Relaxed structures from a DFT study of Ti(cyclo[CCHCHCHCH])(N(CH3)2)3 adsorbed on Si/Ti-terminated C54-TiSi2(131) (axes a < b < c)

They can include metastable forms and reference structures, such as a clean host or a free molecule. Learned potentials proposed many of the starting structures, and made any amorphous part.

A slab (C11H22N3Si80Ti41), relaxed in rev-vdW-DF2 with the first 60 atoms held:
157
Lattice="15.1954 0 0 -5.8496 12.1247 0 0 0 27.5" pbc="T T F"
Si 11.738 0.119 6.04
Si 14.413 0.924 6
Ti 1.853 1.734 6.02
Si 4.489 2.544 6.04
Si 7.165 3.349 6
Ti 9.801 4.159 6.02
Si 12.437 4.969 6.04
Si -0.084 5.774 6
Ti 2.553 6.584 6.02
Si 5.189 7.394 6.04
Si 7.864 8.199 6
Ti 10.5 9.009 6.02
Si -2.059 9.819 6.04
Si 0.616 10.623 6
Ti 3.252 11.434 6.02
Si 3.791 0.17 6.575
Ti 6.427 0.98 6.595
Si 9.063 1.79 6.615
Si 11.738 2.595 6.575
Ti -0.821 3.405 6.595
Si 1.815 4.215 6.615
Si 4.49 5.019 6.575
Ti 7.126 5.83 6.595
Si 9.763 6.64 6.615
Si -2.758 7.444 6.575
Ti -0.122 8.255 6.595
Si 2.514 9.065 6.615
Si 5.189 9.869 6.575
Ti 7.826 10.679 6.595
Si -4.734 11.49 6.615
Si 10.264 0.332 8.302
Ti 12.9 1.142 8.322
Si 0.341 1.952 8.342
Si 3.016 2.757 8.302
Ti 5.652 3.567 8.322
Si 8.288 4.377 8.342
Si 10.963 5.181 8.302
Ti -1.596 5.992 8.322
Si 1.04 6.802 8.342
Si 3.715 7.606 8.302
Ti 6.351 8.417 8.322
Si 8.988 9.227 8.342
Si -3.533 10.031 8.302
Ti -0.897 10.842 8.322
Si 1.74 11.652 8.342
Ti 2.279 0.388 8.898
Si 4.915 1.198 8.918
Si 7.59 2.002 8.878
Ti 10.226 2.812 8.898
Si 12.862 3.623 8.918
Si 0.342 4.427 8.878
Ti 2.978 5.237 8.898
Si 5.614 6.048 8.918
Si 8.289 6.852 8.878
Ti 10.925 7.662 8.898
Si -1.634 8.473 8.918
Si 1.041 9.277 8.878
Ti 3.677 10.087 8.898
Si 6.313 10.898 8.918
Si 8.988 11.702 8.878
Si 14.071 2.145 10.627
Ti 1.524 2.98 10.603
Si 6.778 4.597 10.629
Si -0.433 7.005 10.608
Si 7.495 9.457 10.621
Si 0.251 11.862 10.603
Ti 8.703 0.557 10.663
Si 11.367 1.337 10.665
Si 4.122 3.798 10.669
Ti 9.419 5.41 10.714
Si 12.073 6.22 10.691
Ti 2.189 7.824 10.65
Si 4.811 8.627 10.669
Ti 10.104 10.276 10.726
Si -2.415 11.071 10.655
Si 11.371 3.778 11.142
Si 4.804 11.096 11.11
Si 3.458 1.442 11.189
Ti 6.072 2.217 11.198
Si 8.645 3.051 11.218
Ti -1.143 4.63 11.212
Si 4.147 6.287 11.166
Ti 6.769 7.068 11.204
Si -3.112 8.715 11.188
Ti -0.471 9.488 11.17
Si 2.093 10.301 11.248
Si 0.779 0.637 11.279
Si 1.424 5.459 11.276
Si 9.374 7.906 11.275
Ti 7.481 11.911 11.354
Si 0.128 3.186 12.838
Si 2.771 3.976 12.839
Ti -1.251 12.074 12.85
Si 9.727 1.594 12.918
Ti 5.255 4.812 12.878
Ti -1.944 7.257 12.873
Si 0.633 8.007 12.92
Si 3.459 8.819 12.887
Ti 5.971 9.667 12.856
Si -3.775 11.27 12.877
Si 7.117 0.742 12.977
Si 7.835 5.595 13.006
Si 10.554 6.509 13.05
Si 12.391 4.966 13.155
Si 8.621 10.475 13.18
Ti 12.332 2.462 13.337
Si 5.681 12.116 13.263
Ti 9.857 4.077 13.434
Ti 2.653 6.482 13.424
Si -1.848 9.683 13.437
Ti 3.267 11.314 13.379
Si 4.685 2.382 13.506
Si 7.204 3.211 13.52
Si 0.032 5.697 13.524
Si 5.323 7.26 13.539
Si 7.86 8.051 13.452
Si 0.684 10.473 13.468
Ti 1.999 1.601 13.648
Ti 10.653 8.976 13.604
Si 14.66 0.804 13.714
C 13.533 1.617 15.018
C 12.156 1.202 15.239
H 1.478 2.851 15.245
H -0.787 3.692 15.232
C 13.545 3.028 15.275
Ti -4.945 11.341 15.362
H 11.852 0.187 15.491
N 2.197 0.843 15.647
C 11.361 2.36 15.564
C 12.234 3.471 15.609
N -4.388 9.302 15.683
H -1.89 11.794 15.753
H 10.317 2.343 15.88
H 11.971 4.482 15.921
H 8.838 8.5 15.926
H 7.153 10.437 15.925
H -2.333 9.81 16.001
C 1.683 2.136 16.108
H 4.176 1.35 16.249
C 3.475 0.498 16.291
H 10.16 7.404 16.401
C 9.827 8.459 16.4
C -3.144 9.242 16.472
H 0.718 2.068 16.634
H -2.789 8.197 16.554
H 2.419 2.665 16.732
N 8.897 11.299 16.721
C 7.563 10.776 16.889
H 6.885 11.539 17.323
H 3.338 0.205 17.352
H 9.724 8.79 17.451
H -3.311 9.622 17.501
H 7.553 9.91 17.581
H -4.699 12.093 17.876
C 9.442 11.782 17.981
H 14.726 0.533 18.361
H 9.41 10.998 18.764

A slab (C11H22N3Si80Ti41), relaxed in rev-vdW-DF2 with the first 60 atoms held:
157
Lattice="15.1954 0 0 -5.8496 12.1247 0 0 0 27.5" pbc="T T F"
Si 11.738 0.119 6.04
Si 14.413 0.924 6
Ti 1.853 1.734 6.02
Si 4.489 2.544 6.04
Si 7.165 3.349 6
Ti 9.801 4.159 6.02
Si 12.437 4.969 6.04
Si -0.084 5.774 6
Ti 2.553 6.584 6.02
Si 5.189 7.394 6.04
Si 7.864 8.199 6
Ti 10.5 9.009 6.02
Si -2.059 9.819 6.04
Si 0.616 10.623 6
Ti 3.252 11.434 6.02
Si 3.791 0.17 6.575
Ti 6.427 0.98 6.595
Si 9.063 1.79 6.615
Si 11.738 2.595 6.575
Ti -0.821 3.405 6.595
Si 1.815 4.215 6.615
Si 4.49 5.019 6.575
Ti 7.126 5.83 6.595
Si 9.763 6.64 6.615
Si -2.758 7.444 6.575
Ti -0.122 8.255 6.595
Si 2.514 9.065 6.615
Si 5.189 9.869 6.575
Ti 7.826 10.679 6.595
Si -4.734 11.49 6.615
Si 10.264 0.332 8.302
Ti 12.9 1.142 8.322
Si 0.341 1.952 8.342
Si 3.016 2.757 8.302
Ti 5.652 3.567 8.322
Si 8.288 4.377 8.342
Si 10.963 5.181 8.302
Ti -1.596 5.992 8.322
Si 1.04 6.802 8.342
Si 3.715 7.606 8.302
Ti 6.351 8.417 8.322
Si 8.988 9.227 8.342
Si -3.533 10.031 8.302
Ti -0.897 10.842 8.322
Si 1.74 11.652 8.342
Ti 2.279 0.388 8.898
Si 4.915 1.198 8.918
Si 7.59 2.002 8.878
Ti 10.226 2.812 8.898
Si 12.862 3.623 8.918
Si 0.342 4.427 8.878
Ti 2.978 5.237 8.898
Si 5.614 6.048 8.918
Si 8.289 6.852 8.878
Ti 10.925 7.662 8.898
Si -1.634 8.473 8.918
Si 1.041 9.277 8.878
Ti 3.677 10.087 8.898
Si 6.313 10.898 8.918
Si 8.988 11.702 8.878
Si 14.05 2.15 10.623
Si 6.818 4.604 10.614
Si -0.454 7.002 10.618
Si 7.513 9.42 10.607
Si 0.265 11.87 10.636
Ti 8.727 0.559 10.682
Si 11.348 1.365 10.701
Ti 1.478 2.982 10.663
Si 4.118 3.801 10.672
Ti 9.442 5.383 10.665
Si 12.074 6.22 10.669
Ti 2.172 7.841 10.697
Si 4.802 8.658 10.712
Ti 10.129 10.26 10.66
Si -2.427 11.093 10.677
Si -3.09 8.726 11.149
Ti -0.488 9.488 11.149
Si 3.447 1.457 11.173
Ti 6.071 2.23 11.212
Si 11.408 3.853 11.171
Ti -1.175 4.622 11.185
Si 4.111 6.286 11.207
Si 9.412 7.882 11.207
Si 4.835 11.128 11.231
Ti 7.489 11.903 11.172
Si 0.734 0.622 11.261
Si 8.673 3.028 11.293
Si 1.414 5.464 11.277
Si 2.155 10.317 11.299
Ti 6.743 7.073 11.366
Ti 12.523 2.363 12.883
Si -0.072 3.143 12.943
Si 2.759 3.995 12.88
Ti 5.296 4.799 12.864
Si 10.732 6.397 12.889
Ti -1.989 7.242 12.87
Si 0.577 8.034 12.929
Ti 6.044 9.633 12.862
Si -3.784 11.278 12.894
Ti -1.29 12.101 12.877
Si 7.139 0.748 12.967
Si 10.005 1.535 12.952
Si 7.914 5.503 12.962
Si 8.611 10.489 12.965
Si 3.425 8.848 13.062
Si 8.185 8.069 13.319
Ti 1.957 1.653 13.439
Ti 9.937 4.049 13.439
Si -0.084 5.595 13.41
Ti 10.645 8.918 13.405
Si 0.605 10.46 13.373
Si 14.484 0.789 13.489
Si 4.628 2.416 13.538
Si 7.233 3.193 13.54
Si 12.595 4.814 13.532
Si -1.887 9.682 13.512
Si 6.09 12.071 13.455
Ti 2.522 6.495 13.596
Si 5.2 7.22 13.698
Ti 3.229 11.356 13.811
H 6.266 9.612 15.27
N 5.686 7.561 15.539
N 2.18 6.748 15.696
C 8.057 0.153 15.792
H 7.263 0.897 15.806
H 7.241 6.144 15.806
H 0.787 8.35 15.826
H 7.565 8.535 15.837
C 2.035 10.867 15.812
C 9.452 0.414 15.857
H 9.923 1.393 15.91
Ti 3.686 8.148 15.909
C 6.484 8.742 15.92
C 3.317 10.21 15.861
H 1.068 10.376 15.898
C 4.272 11.291 15.921
H 1.526 4.745 15.978
H 3.297 4.947 15.982
H 5.599 5.496 16.043
H 0.079 6.745 16.042
H 5.346 11.195 16.043
C 6.241 6.373 16.216
C 2.348 5.409 16.299
C 0.969 7.361 16.269
H 6.25 9.034 16.962
H 6.337 6.558 17.296
H 2.325 5.469 17.4
H 1.065 7.459 17.367
N 3.805 8.068 17.857
H 4.313 6.008 18.046
H 3.306 10.1 18.224
C 4.1 6.89 18.66
C 3.539 9.18 18.767
H 3.255 6.64 19.333
H 4.98 7.069 19.312
H 2.688 8.941 19.438
H 4.416 9.368 19.419

A slab (C11H22N3Si80Ti41), relaxed in rev-vdW-DF2 with the first 60 atoms held:
157
Lattice="15.1954 0 0 -5.8496 12.1247 0 0 0 27.5" pbc="T T F"
Si 11.738 0.119 6.04
Si 14.413 0.924 6
Ti 1.853 1.734 6.02
Si 4.489 2.544 6.04
Si 7.165 3.349 6
Ti 9.801 4.159 6.02
Si 12.437 4.969 6.04
Si -0.084 5.774 6
Ti 2.553 6.584 6.02
Si 5.189 7.394 6.04
Si 7.864 8.199 6
Ti 10.5 9.009 6.02
Si -2.059 9.819 6.04
Si 0.616 10.623 6
Ti 3.252 11.434 6.02
Si 3.791 0.17 6.575
Ti 6.427 0.98 6.595
Si 9.063 1.79 6.615
Si 11.738 2.595 6.575
Ti -0.821 3.405 6.595
Si 1.815 4.215 6.615
Si 4.49 5.019 6.575
Ti 7.126 5.83 6.595
Si 9.763 6.64 6.615
Si -2.758 7.444 6.575
Ti -0.122 8.255 6.595
Si 2.514 9.065 6.615
Si 5.189 9.869 6.575
Ti 7.826 10.679 6.595
Si -4.734 11.49 6.615
Si 10.264 0.332 8.302
Ti 12.9 1.142 8.322
Si 0.341 1.952 8.342
Si 3.016 2.757 8.302
Ti 5.652 3.567 8.322
Si 8.288 4.377 8.342
Si 10.963 5.181 8.302
Ti -1.596 5.992 8.322
Si 1.04 6.802 8.342
Si 3.715 7.606 8.302
Ti 6.351 8.417 8.322
Si 8.988 9.227 8.342
Si -3.533 10.031 8.302
Ti -0.897 10.842 8.322
Si 1.74 11.652 8.342
Ti 2.279 0.388 8.898
Si 4.915 1.198 8.918
Si 7.59 2.002 8.878
Ti 10.226 2.812 8.898
Si 12.862 3.623 8.918
Si 0.342 4.427 8.878
Ti 2.978 5.237 8.898
Si 5.614 6.048 8.918
Si 8.289 6.852 8.878
Ti 10.925 7.662 8.898
Si -1.634 8.473 8.918
Si 1.041 9.277 8.878
Ti 3.677 10.087 8.898
Si 6.313 10.898 8.918
Si 8.988 11.702 8.878
Si 14.053 2.179 10.627
Si 6.8 4.575 10.622
Si -0.433 7.004 10.6
Si 7.502 9.433 10.633
Ti 8.744 0.563 10.652
Si 11.38 1.383 10.67
Ti 1.477 2.987 10.665
Si 4.11 3.784 10.679
Ti 9.418 5.41 10.665
Si 12.033 6.191 10.695
Ti 2.19 7.81 10.657
Si 4.832 8.655 10.669
Ti 10.115 10.272 10.704
Si -2.421 11.088 10.731
Si 0.263 11.865 10.657
Si -3.13 8.639 11.075
Si 3.44 1.41 11.235
Ti 6.078 2.212 11.219
Si 11.372 3.866 11.18
Ti -1.191 4.652 11.238
Si 4.156 6.288 11.163
Ti 6.767 7.048 11.173
Si 2.19 10.31 11.184
Si 4.867 11.153 11.156
Ti 7.476 11.92 11.165
Si 0.754 0.628 11.272
Si 8.671 3.045 11.273
Si 1.41 5.465 11.277
Si 9.382 7.889 11.292
Ti -0.454 9.471 11.272
Si 7.282 0.814 12.936
Si 10.019 1.574 12.872
Ti 12.51 2.405 12.884
Si 2.728 4.024 12.884
Ti 5.275 4.813 12.87
Si 10.669 6.435 12.936
Ti -1.942 7.202 12.85
Si 0.673 7.943 12.943
Si 3.478 8.833 12.886
Ti 5.961 9.668 12.875
Si -0.08 3.193 12.98
Si 7.876 5.605 12.979
Si 8.502 10.465 12.986
Si -2.248 9.693 13.122
Si -3.968 11.37 13.112
Ti -1.249 12.066 13.091
Si 0.931 10.484 13.261
Si 14.419 0.786 13.404
Si 4.574 2.438 13.411
Ti 9.882 4.073 13.442
Ti 2.683 6.498 13.444
Si 7.857 8.038 13.388
Ti 3.391 11.345 13.404
Si 7.235 3.265 13.507
Si 12.509 4.85 13.526
Si 5.356 7.25 13.53
Si 6.078 12.1 13.532
Ti 1.911 1.69 13.591
Si -0.007 5.639 13.552
Ti 10.475 8.925 13.758
H -0.96 9.582 15.363
N -1.011 11.723 15.422
H 6.709 0.598 15.611
N 1.823 1.623 15.712
C 9.67 9.872 15.744
C -4.093 10.074 15.696
C -3.539 8.741 15.781
H 8.915 10.655 15.769
Ti -3.02 11.894 15.807
H 5.302 1.626 15.922
H 3.49 2.948 15.932
C 10.613 7.782 15.863
H -2.486 8.483 15.852
C 9.381 8.487 15.87
H 0.548 10.345 15.893
H 10.743 6.707 15.967
H 8.399 8.047 16.025
C -0.555 10.418 15.95
H 0.038 0.512 16.08
C 5.698 0.61 16.064
H 1.892 3.723 16.058
H -0.155 2.272 16.188
C 2.466 2.813 16.311
C 0.534 1.435 16.409
H -0.852 10.294 17.01
H 5.815 0.402 17.141
H 2.495 2.727 17.411
H 0.693 1.383 17.501
N -2.969 11.855 17.761
H 4.165 1.409 18.028
H -4.315 10.237 18.051
C 3.626 0.652 18.608
C -3.73 10.96 18.627
H 4.364 0.11 19.233
H 2.948 1.183 19.307
H -3.049 10.4 19.3
H -4.421 11.535 19.277

A slab (C11H22N3Si80Ti41), relaxed in rev-vdW-DF2 with the first 60 atoms held:
157
Lattice="15.1954 0 0 -5.8496 12.1247 0 0 0 27.5" pbc="T T F"
Si 11.738 0.119 6.04
Si 14.413 0.924 6
Ti 1.853 1.734 6.02
Si 4.489 2.544 6.04
Si 7.165 3.349 6
Ti 9.801 4.159 6.02
Si 12.437 4.969 6.04
Si -0.084 5.774 6
Ti 2.553 6.584 6.02
Si 5.189 7.394 6.04
Si 7.864 8.199 6
Ti 10.5 9.009 6.02
Si -2.059 9.819 6.04
Si 0.616 10.623 6
Ti 3.252 11.434 6.02
Si 3.791 0.17 6.575
Ti 6.427 0.98 6.595
Si 9.063 1.79 6.615
Si 11.738 2.595 6.575
Ti -0.821 3.405 6.595
Si 1.815 4.215 6.615
Si 4.49 5.019 6.575
Ti 7.126 5.83 6.595
Si 9.763 6.64 6.615
Si -2.758 7.444 6.575
Ti -0.122 8.255 6.595
Si 2.514 9.065 6.615
Si 5.189 9.869 6.575
Ti 7.826 10.679 6.595
Si -4.734 11.49 6.615
Si 10.264 0.332 8.302
Ti 12.9 1.142 8.322
Si 0.341 1.952 8.342
Si 3.016 2.757 8.302
Ti 5.652 3.567 8.322
Si 8.288 4.377 8.342
Si 10.963 5.181 8.302
Ti -1.596 5.992 8.322
Si 1.04 6.802 8.342
Si 3.715 7.606 8.302
Ti 6.351 8.417 8.322
Si 8.988 9.227 8.342
Si -3.533 10.031 8.302
Ti -0.897 10.842 8.322
Si 1.74 11.652 8.342
Ti 2.279 0.388 8.898
Si 4.915 1.198 8.918
Si 7.59 2.002 8.878
Ti 10.226 2.812 8.898
Si 12.862 3.623 8.918
Si 0.342 4.427 8.878
Ti 2.978 5.237 8.898
Si 5.614 6.048 8.918
Si 8.289 6.852 8.878
Ti 10.925 7.662 8.898
Si -1.634 8.473 8.918
Si 1.041 9.277 8.878
Ti 3.677 10.087 8.898
Si 6.313 10.898 8.918
Si 8.988 11.702 8.878
Si 14.049 2.157 10.618
Si 6.806 4.589 10.623
Si -0.448 7.02 10.617
Si 7.525 9.439 10.596
Ti 10.137 10.26 10.643
Si 0.255 11.856 10.624
Ti 8.727 0.549 10.665
Si 11.375 1.39 10.681
Ti 1.473 2.972 10.66
Si 4.114 3.769 10.668
Ti 9.434 5.424 10.664
Si 12.077 6.231 10.667
Ti 2.189 7.822 10.707
Si 4.833 8.652 10.67
Si -2.442 11.056 10.688
Si 3.431 1.408 11.159
Si 8.741 3.044 11.172
Si 11.394 3.889 11.189
Ti -1.163 4.646 11.183
Si 1.405 5.466 11.229
Si 4.149 6.221 11.188
Ti 6.809 7.056 11.19
Si -3.111 8.708 11.199
Ti -0.473 9.484 11.21
Si 4.829 11.159 11.165
Ti 7.458 11.913 11.229
Si 0.709 0.598 11.275
Ti 6.065 2.202 11.265
Si 9.387 7.901 11.326
Si 2.117 10.319 11.262
Ti 5.999 9.76 12.828
Si 9.998 1.598 12.911
Ti 12.525 2.404 12.876
Si 2.585 3.982 12.89
Si 10.691 6.436 12.94
Ti -1.948 7.225 12.86
Si 8.626 10.466 12.938
Si -3.804 11.225 12.916
Ti -1.273 12.057 12.89
Si 7.182 0.684 12.973
Si -0.099 3.174 12.955
Si 0.609 7.999 12.984
Si 3.363 8.884 13.045
Si 7.436 3.166 13.225
Si 7.851 5.664 13.159
Si 5.231 7.431 13.178
Ti 5.305 4.865 13.28
Ti 1.895 1.62 13.418
Si 4.38 2.385 13.378
Si 12.617 4.835 13.442
Ti 2.633 6.453 13.437
Si 7.9 8.116 13.418
Ti 3.363 11.367 13.446
Si 11.845 0.031 13.547
Si 14.471 0.812 13.493
Si -0.014 5.65 13.522
Si -1.904 9.643 13.503
Si 0.675 10.469 13.518
Ti 9.885 4.138 13.593
Ti 10.513 8.867 13.653
C 6.725 5.658 14.979
C 5.47 6.497 14.96
C 4.302 5.584 15.203
C 6.253 4.337 15.371
Ti 8.872 6.522 15.442
C 4.837 4.306 15.524
H 5.475 7.433 15.539
N 10.005 4.696 15.628
H 3.327 5.931 15.595
H 8.752 2.965 15.697
H 6.876 3.505 15.691
N 10.007 8.515 15.683
H 4.269 3.459 15.908
H 11.661 6.005 15.903
H 8.1 9.46 15.857
H -3.133 7.952 15.955
H 12.014 4.3 16.213
H 9.485 10.533 16.19
C 9.443 3.53 16.344
C 11.242 5.082 16.329
C 9.099 9.503 16.311
H -3.478 9.667 16.265
C -3.88 8.64 16.372
H 10.252 2.835 16.631
H 6.1 6.157 17.236
H 8.897 3.838 17.254
N 8.186 6.567 17.288
H 11.063 5.226 17.407
H 8.995 9.304 17.393
H -3.965 8.455 17.459
C 6.917 6.301 17.944
H 10.162 7.002 17.949
C 9.164 6.793 18.345
H 6.977 5.395 18.583
H 6.647 7.141 18.616
H 9.245 5.909 19.01
H 8.873 7.648 18.989
